monoclinic HfO2 in P21/c, In on Hf's site next to N on O's site
functional: PBE0
pairing energy (In_Hf× + N_O•••• -> (In_Hf-N_O)••••, energy released on pairing): 1.79 eV
pairing energy (In_Hf′ + N_O•••• -> (In_Hf-N_O)•••, energy released on pairing): 1.63 eV
pairing energy (In_Hf′ + N_O•• -> (In_Hf-N_O)•, energy released on pairing): 0.95 eV
pairing energy (In_Hf′ + N_O′ -> (In_Hf-N_O)′′, energy released on pairing): -0.21 eV